Compound; Symmetry; Method; Result
YAg₂ScSe₄; P2/m, #10; DFT (r2SCAN); "B/G 4.01; longitudinal wave velocity 3.79 km/s; S-wave velocity VS 1.64 km/s; mean acoustic wave velocity 1.85 km/s; Debye temperature 194 K; lower limit of lattice thermal conductivity 0.48 W/m-K"
PdPt₄Ag; P4/mmm, #123; DFT (r2SCAN); "reflectance (λ = 450 nm) 67 %; reflectance (λ = 550 nm) 71 %; reflectance (λ = 633 nm) 75 %; reflectance (λ = 650 nm) 76 %"
SrYSe2; R-3m; r2SCAN+rVV10; "Im ε_inter at ħω = 3 eV 0.76; Im ε_inter at ħω = 5 eV 5.1"
KPb₂OsO₆; P2₁/c, #14; DFT (r2SCAN); density of states at the Fermi level 0.17 per eV per atom